When Ni$_6$SiGa (space group P4/mmm) is calculated with HISS (remark: doubtful), the volume is 11 Å³ per atom. We ran PET-OMat-S (machine-learned potential) on SnPb2SiO8 (space group C2/m) and found that its volume is 12 Å³ per atom. When Ba$_2$MgAl$_2$As$_4$ (space group C2/m) is calculated with DFT (PBEsol), the volume is 25 Å³ per atom. We ran DFT (PBEsol) on Cd3HgZn2Te6 (space group Cm) (+2% biaxial strain in the (100) plane) and found that its volume is 32 Å³ per atom. When Bi$_2$O$_2$Te (space group I4/mmm) (-0.8% biaxial strain parallel to (001)) is calculated with hybrid DFT (HSE06), the volume is 20 Å³ per atom. We ran PET-OMat-S (machine-learned potential) on Sc$_3$TiRh$_2$ (space group P4mm) and found that its volume is 19 Å³ per atom. We ran hybrid DFT (HSE06) on ZrTiClF5 (space group I4mm) (remark: not the ground state) and found that its volume is 19 Å³ per atom. When PtPbSe (space group Pca2$_1$) is calculated with DFT (r2SCAN), the volume is 22 Å³ per atom. We ran HISS on SrCuO$_6$I (space group P312) and found that its volume is 13 Å³ per atom. When Be2SnZn2S5 (space group Imm2) is calculated with PET-OMat-S+D3(BJ) (machine-learned potential), the volume is 19 Å³ per atom. When Mg$_2$BeZnSe$_4$ (space group I$\bar{4}$2m) is calculated with mBEEF, the volume is 23 Å³ per atom. When PtAu2Al (space group I4/mcm) is calculated with BEEF-vdW, the volume is 17 Å³ per atom.